Calculated properties

Lu2BiSbO6 (space group R3, rhombohedral) by GAM (remark: doubtful: it includes the strain energy of another functional's geometry) → E_mix (ref. LuBiO3 and LuSbO3, both R3c) 7.910 meV/atom